First-principles data

compound; space group; system; method; result; experiment
B1 Li1 O4 Si1; Pc; -; r2SCAN; "density 2.77 g/cc; ΔE vs. competing phases -5 meV per atom; atomisation energy per atom 6.17 eV/atom"; -
AuScTe3; Cm; no spin; r2SCAN+rVV10; "density 7.12 g/cc; atomisation energy per atom 3.80 eV/atom; density of states at the Fermi level 0.244 per eV per atom"; -
Ba1 Co1 Ga1 N2; P1; -; r2SCAN; "density 5.71 g/cc; ΔE vs. competing phases 84 meV per atom; atomisation energy per atom 4.35 eV/atom; density of states at the Fermi level 0.06 per eV per atom"; -
Bi1 Ga1 S5 Ti1; P3; -; r2SCAN+rVV10; "density 4.53 g/cc; ΔE vs. competing phases 50 meV per atom; atomisation energy per atom 4.15 eV/atom; density of states at the Fermi level 0.02 per eV per atom"; -
Fe2 Ge1 N4 Zn1; Pc; -; r2SCAN; "density 5.65 g/cc; ΔE vs. competing phases 23 meV per atom; atomisation energy per atom 4.45 eV/atom"; -
Ga3 S7; Pc; -; r2SCAN+rVV10; "density 3.12 g/cc; ΔE vs. competing phases 31 meV per atom; atomisation energy per atom 3.64 eV/atom"; -
Bi2Cu2O5; Pna21; -; r2SCAN+rVV10; "density 8.16 g/cc; ΔE vs. competing phases 91 meV per atom; atomisation energy per atom 4.10 eV/atom"; -
ordered Mg0.25Cd0.75S; I-42m; -; r2SCAN; "density 4.12 g/cc; ΔE vs. competing phases 10 meV per atom; atomisation energy per atom 3.11 eV/atom"; -
Bi1 Nb1 Sn2; C2; -; r2SCAN+rVV10; "density 8.41 g/cc; ΔE vs. competing phases 37 meV per atom; atomisation energy per atom 4.14 eV/atom; density of states at the Fermi level 0.43 per eV per atom"; -
NiSb2; Pnnm; no spin; r2SCAN+rVV10; "density 8.02 g/cc; atomisation energy per atom 3.71 eV/atom; density of states at the Fermi level 0.41 per eV per atom"; NiSb2 (nisbite, Pnnm): density = 8 g/cm³ (calculated from X-ray cell)
Bi2 Mo2 O7; Fd-3m; -; r2SCAN+rVV10; "density 8.39 g/cc; atomisation energy per atom 5.11 eV/atom; density of states at the Fermi level 0.204 per eV per atom"; -
N5 Sc1 Ti3; Cmcm; -; r2SCAN+rVV10; "density 4.73 g/cc; ΔE vs. competing phases 28 meV per atom; atomisation energy per atom 6.63 eV/atom; density of states at the Fermi level 0.02 per eV per atom"; -
Cu1 Mo1 O4; Pnma; -; r2SCAN+U+rVV10; "density 4.77 g/cc; ΔE vs. competing phases 33 meV per atom"; -
Al2B; Cmcm; -; r2SCAN; "density 2.94 g/cc; ΔE vs. competing phases 175 meV per atom; atomisation energy per atom 4.32 eV/atom; density of states at the Fermi level 0.27 per eV per atom"; -
C1 Ca3 N1 Pm3 Sb1 Tl1; P4mm; -; r2SCAN; "density 6.10 g/cc; ΔE vs. competing phases 28 meV per atom; density of states at the Fermi level 0.04 per eV per atom"; -
In1 O1 Ti1; Pmmn; -; r2SCAN; "density 5.75 g/cc; ΔE vs. competing phases 190 meV per atom; atomisation energy per atom 4.99 eV/atom; density of states at the Fermi level 0.32 per eV per atom"; -